First-principles data

corundum (Al2O3), N–F complex (N(O)–F(O)), charge -1, spin 1/2, about C1 symmetry, nucleus: Al with 5 O at 1.87 to 2.11 Å, with the most spin | DD-PBE0 on HSE06 geometries (remark: this charge is never the stable one) | quadrupole coupling eQVzz/h of ²⁷Al: -9.58 MHz | net spin on the atom (in its Voronoi cell): 0.435 electrons
AlN, Co replacing Al (Co(Al)), charge -1, spin 3/2, about C3v symmetry, nucleus: Al with 4 N at 1.86 to 1.90 Å, 3.07 Å from the atom with the most spin, mean of 3 alike | DD-PBE0 on HSE06 geometries | quadrupole coupling eQVzz/h of ²⁷Al: -2.84 MHz | net spin on the atom (in its Voronoi cell): 0.004 electrons